A Zn atom (neighbours O at 1.96, 1.96, 2.00, 2.14 and 2.34 Å; nearest metal Ga at 2.80 Å; 3.02 Å from the defect) at interstitial H (charge +1; as a hydroxyl; nearest metals Zn at 2.4 Å, In at 2.7 Å, Zn at 2.9 Å, Ga at 3.0 Å and Zn at 3.0 Å) in a-InGaZnO4 cooled at a rate of 3 × 10¹² K/s was studied in r2SCAN (remark: such values missed their lab check; a learned potential made the glass; includes a lasting rearrangement of the glass; the sign means little, as η is near 1), where its nuclear quadrupole coupling constant C_Q of ⁶⁷Zn equals -20.7 MHz and its electric-field-gradient (EFG) asymmetry η equals 0.92.
Within r2SCAN, a Zn atom (bonded to 4 O; to 5 O without the defect; 3.29 Å from the defect) at interstitial H (charge -1; as H on metal; nearest metals Zn at 1.7 Å, In at 2.0 Å, Zn at 2.4 Å, Ga at 3.2 Å and In at 3.2 Å) in a-In–Ga–Zn–O with cation ratio In:Ga:Zn = 4:2:3 (remark: such values missed their lab check; a learned potential made the glass; usually not the lowest form at this charge) is found to have a nuclear quadrupole coupling constant C_Q of ⁶⁷Zn of -14.9 MHz and an electric-field-gradient (EFG) asymmetry η of 0.44.
Within r2SCAN with semicore states, a Zn atom (bonded to 4 O at 1.91 to 2.31 Å) in amorphous In-Ga-Zn oxide (In:Ga:Zn = 1:1:2) (defect-free, quenched sample 5) (remark: such values missed their lab check; a learned potential made the glass) is found to have a nuclear quadrupole coupling constant C_Q of ⁶⁷Zn of 37.3 MHz.
Within r2SCAN, a Zn atom (bonded to 4 O; 3.56 Å from the defect) at an O vacancy (charge +2; the missing O was bonded to 1 In and 3 Zn; nearest metals Zn at 1.9 Å, In at 2.6 Å, Zn at 2.7 Å, Zn at 2.7 Å and Zn at 3.1 Å) in amorphous In-Zn oxide (In:Zn = 1:3) (remark: such values missed their lab check; a learned potential made the glass) is found to have a nuclear quadrupole coupling constant C_Q of ⁶⁷Zn of 13.8 MHz and an electric-field-gradient (EFG) asymmetry η of 0.71.
Within HSE06 on r2SCAN geometries, a Zn atom (bonded to 4 O; 2.85 Å from the defect) at interstitial H (charge -1; as a hydroxyl; nearest metals Zn at 2.3 Å, Zn at 2.3 Å, In at 2.5 Å, Zn at 2.6 Å and Zn at 2.6 Å) in a-InZnO (In:Zn = 1:5) (remark: such values missed their lab check; a learned potential made the glass; it may ionize in a larger cell; metals trap two of the electrons, and in HSE06 such forms are almost never as stable as charge +1; includes a lasting rearrangement of the glass) is found to have a nuclear quadrupole coupling constant C_Q of ⁶⁷Zn of -23.1 MHz.
Within LAK on r2SCAN geometries, a Zn atom (bonded to 4 O; 2.97 Å from the defect) at an O vacancy (charge +2; the missing O was bonded to 4 Zn; nearest metals Zn at 2.2 Å, Zn at 2.6 Å, Zn at 3.0 Å, Ga at 3.1 Å and Zn at 3.2 Å) in a-GaZnO (Ga:Zn = 1:2) (remark: such values missed their lab check; a learned potential made the glass) is found to have a nuclear quadrupole coupling constant C_Q of ⁶⁷Zn of 38.9 MHz.
A Zn atom (bonded to 4 O; 3.59 Å from the defect) at an O vacancy (charge +2; the missing O was bonded to 1 In and 3 Zn; nearest metals Zn at 2.0 Å, Zn at 2.0 Å, Zn at 2.3 Å, In at 2.7 Å and In at 3.3 Å) in a-InZnO (In:Zn = 2:1) was studied in HSE06 on r2SCAN geometries (remark: such values missed their lab check; a learned potential made the glass), where its nuclear quadrupole coupling constant C_Q of ⁶⁷Zn equals 19.0 MHz.
A Zn atom (bonded to 4 O; 2.71 Å from the defect) at interstitial H (charge -1; as a hydroxyl; nearest metals Zn at 2.4 Å, Zn at 2.6 Å, Zn at 2.7 Å, Zn at 2.7 Å and Zn at 2.9 Å) in amorphous In-Zn oxide (In:Zn = 1:1) was studied in LAK on r2SCAN geometries (remark: such values missed their lab check; a learned potential made the glass; it may ionize in a larger cell; metals trap two of the electrons, and in HSE06 such forms are almost never as stable as charge +1; includes a lasting rearrangement of the glass), where its nuclear quadrupole coupling constant C_Q of ⁶⁷Zn equals 24.3 MHz.